Simulation summary

[SevenNet-0 (machine-learned potential)] AlNbO4 [P-4m2] (remark: without LO-TO splitting): top zone-centre optical mode = 700 1/cm
[DFT-LDA] InTi₃ [Pm3̄m, #221] (remark: without LO-TO splitting): top zone-centre optical mode = 252 1/cm